Calculated properties

We ran r²SCAN on TiGeO4 (No. 4) (m/n superlattice, m = 2, n = 2) and found that its volumetric mass density is 2.888 g/cm3, its nearest-neighbor distance averaged over all atoms is 1.764 Å, its unit cell dimension b is 5.123 Å, its β (conventional cell) is 90.48 deg, its average bond length from Ge to its 4 closest atoms is 1.746 Å and its average bond length from Ti to its 4 closest atoms is 1.811 Å.

When SrO2 (No. 15) is calculated with BEEF-vdW, the enthalpy of formation is -2.04 eV/atom. Measurements on SrO2 (tetragonal, I4/mmm) find a formation enthalpy of -637 kJ/mol, or -2.2 eV/atom.

When FeN2 (No. 58) is calculated with WC, the volume is 7.5 A^3/atom.

When CaBi2O4 (No. 12) is calculated with MACE-MPA-0 (machine-learned potential), the volume is 18.1 A^3/atom.

When LaPdAlGa (No. 12) (m/n superlattice, m = 2, n = 2) is calculated with r²SCAN, the enthalpy of formation is -0.82 eV/atom.

We ran GFN1-xTB (tight binding) on Pb3SnTe4 (No. 12) and found that its volume is 28.8 A^3/atom.

When Ca2Pt2Cd (Immm) is calculated with HSE, the calculated energy band gap is 0.00 eV.

When Ni6CuAu (No. 13) (m/n superlattice, m = 2, n = 2) is calculated with MACE-MPA-0 (machine-learned potential), the G_VRH is 72.40 GPa, the Hill Young's modulus EH is 190.9 GPa, the Poisson's ratio νH in the Hill approximation is 0.318, the polycrystalline longitudinal sound velocity is 5.047 km s⁻¹, the transverse sound velocity vt of the polycrystalline aggregate is 2.606 km s⁻¹ and the Debye temperature from elastic constants is 380.1 K.

We ran rSCAN on Sr2MnZnO2S2 (No. 156) (remark: doubtful: it includes the strain energy of another functional's geometry) and found that its enthalpy of formation is -2.09 eV/atom.

When SrSbO2Cl (No. 11) is calculated with r²SCAN, the hole effective mass mh* harmonically averaged over directions is 1.390 m_e.

We ran DFT-LDA on ZnCdAs4 (No. 22) (m/n superlattice, m = 1, n = 1) and found that its enthalpy of formation is -0.04 eV/atom.

When ScAlN2 (Pmc21) is calculated with r²SCAN (remark: doubtful: it relaxed to a cell whose proportions differ from the given one's by over 8%), the strong optical absorption onset E_onset at 10 μm⁻¹ is 4.203 eV, the 589 nm reflectivity is 17.52 %, the refractive index at a wavelength of 589 nm is 2.440, the extinction coefficient at 589 nm is 0.000, the refractive index at a wavelength of 193 nm is 2.334 and the extinction coefficient at 193 nm is 1.792.